Computed values

Compound, Symmetry, System, Functional, Remark, Result
Sc11Nb3O24, P1, interstitial Nb, DD-RSH-CAM, further charges may be stable, trap level Et − Ev (2+/+) 5.19 eV; trap depth Ec − Et (2+/+) 0.62 eV
triclinic V4Bi6CaO20, P-1, "F_{O} defect, atomic position 2i: 0.25, 0.19, 0.76", HSE06 hybrid DFT, -, trap level Et − Ev (+/0) 2.56 eV; trap depth Ec − Et (+/0) 1.42 eV
trigonal Bi2Mg2Ba, P-3m1, O_{Bi} defect, HSE06 hybrid DFT, -, trap level Et − Ev (+/0) 0.57 eV; trap depth Ec − Et (+/0) 0.56 eV; trap level Et − Ev (0/−) 0.87 eV; trap depth Ec − Et (0/−) 0.25 eV
monoclinic LaCN2Cl, P21/m, Va_{Cl} defect, HSE06 hybrid DFT, -, trap level Et − Ev (+/0) 3.82 eV; trap depth Ec − Et (+/0) 0.84 eV; trap level Et − Ev (0/−) 4.34 eV; trap depth Ec − Et (0/−) 0.32 eV
wurtzite-stannite Cu2ZnGeS4, Pmn21, Li on Zn's site, r2SCAN with HSE06 band edges, -, trap level Et − Ev (0/−) 0.09 eV; trap depth Ec − Et (0/−) 1.68 eV
rutile ZnF2, -, O_{F} defect, DD-RSH-CAM, further charges may be stable, trap level Et − Ev (+/0) 2.30 eV; trap depth Ec − Et (+/0) 7.98 eV; trap level Et − Ev (0/−) 6.69 eV; trap depth Ec − Et (0/−) 3.59 eV
monoclinic HfO2, P21/c, In on Hf's site next to Si on Hf's site, PBE0, -, trap level Et − Ev (0/−) 1.50 eV
orthorhombic Al2Ca2O5, Fmmm, H_{i} defect, r2SCAN with HSE06 band edges, -, trap level Et − Ev (+/−) 2.92 eV; trap depth Ec − Et (+/−) 2.23 eV